Calculated properties

With MS-B86bl, we obtain for Ir$_2$CaO$_6$ [#162] (same cell size and shape as BaIr$_2$O$_6$) a N(E) within ~0.2 eV of E$_F$ of 0.591 states/eV per atom, a spin polarization near the Fermi level of 57.27 % and a maximum site-projected spin moment of 0.570 Bohr magnetons.
Calculations on MnCoCaGe$_2$ [#119] with LAK yield a N(E) within ~0.2 eV of E$_F$ of 0.546 states/eV per atom and a spin polarization near the Fermi level of -18.06 %.
Calculations on gallium(III) phosphide [#194] with optB88-vdW yield a N(E) within ~0.2 eV of E$_F$ of 0.411 states/eV per atom, an average Fermi velocity of 7.256 10⁵ m/s and a total energy per atom referenced to the zinc-blende (B3) structure of 455.7 meV/atom.
With DFT (PBEsol), we obtain for ZnSrLiF$_6$ [#149] a N(E) within ~0.2 eV of E$_F$ of 1.046 states/eV per atom.
Calculations on GaCoBa$_2$ [#160] with BEEF-vdW yield a N(E) within ~0.2 eV of E$_F$ of 1.249 states/eV per atom.
With HISS, we obtain for CaPdAu4 [F-43m] a N(E) within ~0.2 eV of E$_F$ of 0.175 states/eV per atom.
Calculations on NbSr$_2$O$_4$ [#139] (uniaxially strained by +2% along [110], zero transverse strain) with DFT (PBEsol) yield a N(E) within ~0.2 eV of E$_F$ of 0.413 states/eV per atom, an energy difference ΔE with respect to the unstrained lattice of 3.614 meV/atom and a σ$_{uniaxial}$ (tensile > 0) of 3.910 GPa.
Calculations on TiRu$_5$Si$_4$ [#123] with TM yield a N(E) within ~0.2 eV of E$_F$ of 0.220 states/eV per atom.
With TM, we obtain for A15 AuTa$_3$ (+1% biaxial strain parallel to (001)) a N(E) within ~0.2 eV of E$_F$ of 1.474 states/eV per atom, an energy difference ΔE with respect to the unstrained lattice of 4.754 meV/atom and a direction-averaged in-plane stress σ$_{ip}$ (positive for tension) of 4.502 GPa.
Calculations on AlGa$_2$P$_2$As [#164] (1.5 GPa) with optPBE-vdW yield a N(E) within ~0.2 eV of E$_F$ of 0.444 states/eV per atom.
Calculations on IrCr$_2$ [#63] (+3.38% [100]/[010] shear strain) with PBEsol+SOC yield a N(E) within ~0.2 eV of E$_F$ of 1.216 states/eV per atom.
Calculations on NbTi2 [Fd-3m] with DFT (r2SCAN) (remark: doubtful: two programs disagree under PBEsol) yield a N(E) within ~0.2 eV of E$_F$ of 1.304 states/eV per atom.
With HSEsol, we obtain for Ta2MoLi [P4/mmm] (on the lattice of Ta2MoZn) a N(E) within ~0.2 eV of E$_F$ of 0.625 states/eV per atom and an average Fermi velocity of 4.787 10⁵ m/s.
Calculations on SnGa [#187] with DFT (PBEsol) yield a N(E) within ~0.2 eV of E$_F$ of 0.493 states/eV per atom, an isotropically averaged Drude plasma energy of 10.72 eV, an in-plane Drude plasma frequency of 10.66 eV, a ħω_p,c of 10.83 eV, a product of resistivity and electron mean free path, averaged over directions of 6.105 10⁻¹⁶ Ω m² and a basal-plane ρλ of 6.222 10⁻¹⁶ Ω m².
With r2SCAN+SOC, we obtain for ordered LaYP$_{0.5}$Sb$_{0.5}$Bi [#10] (+2.4% biaxial strain parallel to (100)) a N(E) within ~0.2 eV of E$_F$ of 0.147 states/eV per atom.
Calculations on AuV [#129] (16 GPa) with DFT (PBEsol) yield a N(E) within ~0.2 eV of E$_F$ of 1.146 states/eV per atom, an average Fermi velocity of 2.399 10⁵ m/s, a spin polarization near the Fermi level of 9.32 % and a maximum site-projected spin moment of 0.268 Bohr magnetons.